Computed values

DFT-LDA gives Al4Ag (space group C2/m) an electronic density of states near the Fermi level (within about 0.2 eV) of 0.347 states/eV per atom.
BLYP gives the (11-20) surface of GeBiTe2 (space group R-3m) (8.3 Å film) (remark: doubtful) an electronic density of states near the Fermi level (within about 0.2 eV) of 0.463 states/eV per atom.
GGA-PBEsol gives the (101) surface of MoNi (space group P4/nmm) (10.9 Å film) an electronic density of states near the Fermi level (within about 0.2 eV) of 1.251 states/eV per atom.
GGA-PBEsol predicts that a (10-10) slab of molybdenum monocarbide (space group P63/mmc) (slab thickness = 5.0 Å) has an electronic density of states near the Fermi level (within about 0.2 eV) of 0.777 states/eV per atom.
r²SCAN gives a film, in (100) orientation, of WTa (~11 Å thick, outermost W replaced by Al) an electronic density of states near the Fermi level (within about 0.2 eV) of 0.636 states/eV per atom.
DFT-LDA predicts that the (100) surface of ZrTiGeSi3 (space group C2) (8.7 Å film) has an electronic density of states near the Fermi level (within about 0.2 eV) of 0.482 states/eV per atom.
RPBE gives the (101) surface of SrCu2As2 (space group I4/mmm) (3.9 Å film) an electronic density of states near the Fermi level (within about 0.2 eV) of 0.339 states/eV per atom.
optB88-vdW predicts that a (010) slab of ordered W0.6Mo0.4 (space group Fmmm) (slab thickness = 4.5 Å) has an electronic density of states near the Fermi level (within about 0.2 eV) of 0.924 states/eV per atom.
PBE+D3(BJ) predicts that a 2D slab of VHfTe4 (space group P2/m) (layer count 1) has an electronic density of states near the Fermi level (within about 0.2 eV) of 0.524 states/eV per atom, a spin polarisation in the vicinity of the Fermi level of 56.70 % and a maximum spin magnetic moment on a single atom of 1.504 μB.
r²SCAN predicts that a film, in (101) orientation, of Mn2BaP2 (~11 Å thick, outermost P replaced by Sb) has an electronic density of states near the Fermi level (within about 0.2 eV) of 0.595 states/eV per atom, a spin polarisation in the vicinity of the Fermi level of -17.02 % and a maximum spin magnetic moment on a single atom of 3.160 μB.
GGA-PBEsol gives a (11-20) slab of ZrBaPI (space group R3m) (slab thickness = 4.1 Å) an electronic density of states near the Fermi level (within about 0.2 eV) of 1.167 states/eV per atom.
DFT-LDA predicts that TiSeTe (space group R3m) has an electronic density of states near the Fermi level (within about 0.2 eV) of 0.603 states/eV per atom and an average v_F of 1.912 10⁵ m/s.